DFT results

GaAs<sub>0.5</sub>Sb<sub>0.5</sub>/In<sub>0.25</sub>Al<sub>0.75</sub>As on In<sub>0.26</sub>Ga<sub>0.74</sub>As(001) by HSE06 + spin-orbit coupling -> conduction band step from the first layer to the second layer 0.186 eV, valence band step from the second layer to the first layer 0.923 eV, theoretical band gap E<sub>g</sub> of the first layer 0.822 eV, theoretical band gap E<sub>g</sub> of the second layer 1.93 eV
β-Al<sub>0.25</sub>In<sub>0.25</sub>Ga<sub>1.5</sub>O<sub>3</sub>/β-AlIn<sub>0.5</sub>Ga<sub>0.5</sub>O<sub>3</sub> on β-Al<sub>0.25</sub>In<sub>0.25</sub>Ga<sub>1.5</sub>O<sub>3</sub>(010) by a dielectric-dependent hybrid + spin-orbit coupling -> conduction band step from the first layer to the second layer 0.0929 eV, theoretical band gap E<sub>g</sub> of the first layer 4.94 eV, theoretical band gap E<sub>g</sub> of the second layer 5.12 eV
In<sub>0.4375</sub>Al<sub>0.5625</sub>P/AlP on GaAs(001) by HSE06 + spin-orbit coupling -> conduction band step from the first layer to the second layer -0.377 eV, valence band step from the second layer to the first layer 0.0865 eV, theoretical band gap E<sub>g</sub> of the first layer 2.18 eV, theoretical band gap E<sub>g</sub> of the second layer 1.89 eV
Hg0.6875Zn0.3125Te/Hg0.375Cd0.625Se0.625Te0.375 on CdTe(001) by HSE06 + spin-orbit coupling -> conduction band step from the first layer to the second layer -0.130 eV, valence band step from the second layer to the first layer 0.346 eV, theoretical band gap E<sub>g</sub> of the first layer 0.176 eV, theoretical band gap E<sub>g</sub> of the second layer 0.393 eV
CaSnO3/PbTiO3 on BaHf0.25Ti0.75O3(001) by a dielectric-dependent hybrid + spin-orbit coupling (remark: this method failed a lab check: barrier for electrons) -> conduction band step from the first layer to the second layer -0.420 eV
GaAs0.5Sb0.5/In0.0625Al0.875Ga0.0625As on In0.05Ga0.95As(001) by HSE06 + spin-orbit coupling -> conduction band step from the first layer to the second layer -0.0469 eV, valence band step from the second layer to the first layer 1.13 eV, theoretical band gap E<sub>g</sub> of the first layer 0.863 eV, theoretical band gap E<sub>g</sub> of the second layer 1.95 eV
GaAs<sub>0.5625</sub>Sb<sub>0.4375</sub>/In<sub>0.5</sub>Al<sub>0.5</sub>P on GaAs(001) by HSE06 + spin-orbit coupling -> conduction band step from the first layer to the second layer -0.0290 eV, valence band step from the second layer to the first layer 1.36 eV, theoretical band gap E<sub>g</sub> of the first layer 0.866 eV, theoretical band gap E<sub>g</sub> of the second layer 2.20 eV
GaAs/ZnS<sub>0.5</sub>Te<sub>0.5</sub> on GaAs(110) by HSE06 + spin-orbit coupling (remark: this method failed a lab check: barrier for electrons) -> conduction band step from the first layer to the second layer 0.437 eV
Zn<sub>0.4375</sub>Cd<sub>0.5625</sub>Se/MgS<sub>0.1875</sub>Se<sub>0.8125</sub> on InP(001) by HSE06 + spin-orbit coupling -> conduction band step from the first layer to the second layer 1.02 eV, valence band step from the second layer to the first layer 0.902 eV, theoretical band gap E<sub>g</sub> of the first layer 1.68 eV, theoretical band gap E<sub>g</sub> of the second layer 3.61 eV
In<sub>0.875</sub>Ga<sub>0.125</sub>As<sub>0.4375</sub>P<sub>0.5625</sub>/In<sub>0.3125</sub>Al<sub>0.6875</sub>As<sub>0.75</sub>P<sub>0.25</sub> on In<sub>0.3125</sub>Al<sub>0.6875</sub>As<sub>0.75</sub>P<sub>0.25</sub>(001) by HSE06 + spin-orbit coupling -> conduction band step from the first layer to the second layer 0.656 eV, valence band step from the second layer to the first layer 0.308 eV, theoretical band gap E<sub>g</sub> of the first layer 0.965 eV, theoretical band gap E<sub>g</sub> of the second layer 1.93 eV
In0.5625Ga0.4375As0.875P0.125/In0.0625Al0.9375As on InP(001) by HSE06 + spin-orbit coupling -> conduction band step from the first layer to the second layer 0.638 eV, valence band step from the second layer to the first layer 0.315 eV, theoretical band gap E<sub>g</sub> of the first layer 0.707 eV, theoretical band gap E<sub>g</sub> of the second layer 1.66 eV
In0.9375Ga0.0625As/In0.625Al0.375As0.25P0.75 on In0.75Al0.25As(001) by HSE06 + spin-orbit coupling -> conduction band step from the first layer to the second layer 0.821 eV, valence band step from the second layer to the first layer 0.373 eV, theoretical band gap E<sub>g</sub> of the first layer 0.333 eV, theoretical band gap E<sub>g</sub> of the second layer 1.53 eV